Calculated properties

r2SCAN run on Nb2FeNaO6 in P4/mmm, pressurized to 5 GPa (remark: doubtful: the cells may be in different spin or electronic states, so their differences needn't come from the stated change) finished: total magnetic moment per atom = 0.3 μB/atom
PBE run on Co2Ta in Fd-3m, in the unit cell of TaV2 (remark: doubtful) finished: total magnetic moment per atom = 0.0 μB/atom
PBEsol run on AlYS3 in R-3c finished: average volume per atom = 19 Å³ per atom
PBEsol run on PbPtMg2 in P63/mmc, pressurized to 2 GPa finished: mean density of states in a window of roughly ±0.2 eV centred on EF = 0.186 states/eV per atom
HSE06@PBE run on CdRbGeAs2 in P-1, -3.6% strain along [100], no Poisson relaxation finished: calculated electronic band gap = 1.2 eV
HSEsol run on ordered Cd0.5Zn0.5O in P3m1 finished: calculated electronic band gap = 1.3 eV
HSE06@PBE run on MoSeTe in P-6m2 finished: calculated direct gap Eg,dir = 1.162 eV
r2SCAN run on MnBi2Se4 in C2/m, -1% biaxial strain in the (001) plane finished: calculated electronic band gap = 0.7 eV
PBEsol run on ordered Ga0.75Al0.25As in Amm2, [100]–[010] shear strain: +2.25% finished: elastic strain energy = 1.012 meV atom⁻¹, shear stress τ = 0.644 GPa
MACE-MPA-0 (machine-learned potential) run on Zn3MgS3Te in P3m1 (remark: without LO-TO splitting) finished: highest phonon wavenumber at q = 0 (without LO–TO splitting) = 333 cm-1
r2SCAN run on LiLu4FeO8 in Cmmm finished: total magnetic moment per atom = 0.0 μB/atom
PET-OMat-S (machine-learned potential) run on NbZr2HfO8 in P-4m2 finished: elastic constant C44 = 12.16 GPa